Simulation summary

SiH3Cl adsorbed on the W (110) facet was studied in r²SCAN+rVV10//rev-vdW-DF2 (remark: the same calculation in rev-vdW-DF2 missed its lab check; some starts fell apart, so it may be short-lived), where its chemisorption or physisorption energy (negative if bound) equals -3.22 eV and its formation energy E_f with respect to gaseous SiH4, HCl and H2 equals -4.01 eV.
the SiH(OH)2-SiH3 + HO2⁻ reaction in water (Si–Si bond oxidation, silicon cluster model) (reactants plus 3 explicit H2O, etchant conc. 1 M, multistep oxidative route) was studied in B3LYP-D4/C-PCM (remark: this method missed its lab check), where its Gibbs free energy increase at 25 °C between the two points that define the ωB97M-V barrier equals 34.0 kJ mol⁻¹.
the asymmetric 26.5° grain boundary (7 -12 4)/(-13 -6 2) (Σ19) in fcc Rh was studied in LAK + Landauer transport (remark: the same calculation in r2SCAN missed its lab check), where its ASR (area-specific resistance) equals 0.401 fΩ m², its ⟨R⟩ for electrons impinging from the (7 -12 4) grain equals 48.2 %, its ⟨R⟩ for electrons impinging from the (-13 -6 2) grain equals 49.0 % and its conductance per area from the Landauer formula equals 1.211 ×10¹⁵ S/m².
Within DFT-LDA, wurtzite-type GaN with boron substituted on 4.17% of the cation sites ((0001) film with εxx = εyy = -3% in the film plane, one Ga46B2N48 SQS supercell, all dipoles reversed together via the layered hexagonal structure) (remark: not checked against measurements) is found to have a polarisation switching barrier of 651.2 meV per formula unit and an energy difference between the reversed and initial states at fixed dopant positions of 0.0 meV per formula unit.
the aqueous cleavage of the Y-O bond of YCl2(H2O)-OY(OH)2(H2O) (a cluster model of Y2O3) by H3PO4 (3 further explicit waters, etchant at 1 mol/L, a path on which the metal first binds the new group) was studied in ωB97M-V/C-PCM//B3LYP-D4 (remark: this method missed its lab check; the change with temperature is unreliable; the metal has fewer neighbors than in many solids, so may react far more easily than its film; the metal may hold too few waters; ωB97M-V's barriers on metals are below measured ones; forms with a further bridge, which can be much lower, were left out), where its log10 of the reaction rate per bond in 1/s from the Eyring equation at 80 °C with 1 M etchant equals 4.9 and its log10 of the reaction rate per bond in 1/s from the Eyring equation at 160 °C with 1 M etchant equals 6.3.
The band of the symmetric Pt-O stretch of O bonded to three Pt (4 modes per cell) on Pt(111), with a quarter layer of O in fcc hollows (2×2) (in-plane cell area of 1.1 nm²) was studied in r²SCAN+rVV10, where its average length of the stretching bonds equals 2.019 Å and its bond-projected interatomic force constant in Cartesian coordinates equals 9.4 eV/Å².
Within rev-vdW-DF2, the reaction TiCl4(g) + 1/2 [AlCl3]2(g) + 7/2 H2(g) → TiAl(s) + 7 HCl(g) (remark: this method missed its lab check, putting depositions too far uphill) is found to have a reaction energy (electronic) of 7.61 eV, a Gibbs free energy of reaction at 200 °C and 1 bar partial pressure of each gas of 6.19 eV, a Gibbs free energy of reaction at 300 °C and 1 bar partial pressure of each gas of 5.90 eV and a Gibbs free energy of reaction at 400 °C and 1 bar partial pressure of each gas of 5.60 eV.
A surface Al atom (bonded to 6 Ru and 3 Al, and to S of the adsorbate; level with the adsorbate-free surface's top heavy atom) beside adsorbed atomic S on clean RuAl(110) slab (coverage 1.00 × 10¹⁴ cm⁻²) was studied in PBEsol ΔSCF on r²SCAN+rVV10 geometries (remark: its lab check passed, but had no case like this), where its ΔEB(Al 2p3/2) relative to the substrate line equals 0.56 eV.
A Zn atom (neighbours O at 1.88, 1.90, 1.93 and 2.30 Å; nearest metal In at 3.01 Å) in amorphous In-Zn mixed oxide with a molar In-to-Zn ratio of 1:1 (sample 2, generated by quenching, no defect introduced) was studied in HSE06 ΔSCF on r²SCAN geometries (remark: not checked against measurements; a learned potential made the glass), where its Zn 2p core-level binding energy shift relative to the Zn average in the defect-free film equals 0.25 eV.
Within r²SCAN+rVV10, rock salt Ga0.75Sc0.25N with Gd on 2.08% of the cation sites (stress-free, one quasi-random Ga35Sc12GdN48 cell) is found to have a mean Bader charge on Ga atoms of 1.71 e, a mean Bader charge on Sc atoms of 1.92 e, a mean Bader charge on Gd atoms of 1.91 e and a mean Bader charge on N atoms of -1.76 e.
Within rev-vdW-DF2//r²SCAN+rVV10, SiMe2Cl2 adsorbed on bare α-Al2O3(0001) (coverage 0.73 per nm², reacted: split into SiC2H6Cl (on O) and Cl (on Al), 1 Si-Cl bond opened) (remark: not checked against measurements; other products may be lower) is found to have a reactive adsorption energy from the gas (negative if exothermic) of -1.86 eV.
The reaction O-H* + MoO2Cl2 → O-MoO2Cl* + HCl at a full inhibitor layer of bis(dimethylamino)dimethylsilane (bound by SiMe2(NMe2)2 + H* → SiC4H12N* + C2H7N; 2.1 per nm²), less one molecule per cell, on amorphous SiO2 with 4.1 OH per nm² (1.45 nm² cell) was studied in rev-vdW-DF2//r²SCAN+rVV10 (remark: not checked against measurements; one patch of a glass that a learned potential made; the reference layer relaxed to a lower form; the slab has a lower form), where its final-state energy with products adsorbed, relative to reactants at infinite separation equals 0.10 eV and its reaction energy including product desorption, relative to the separated reactants equals 0.38 eV.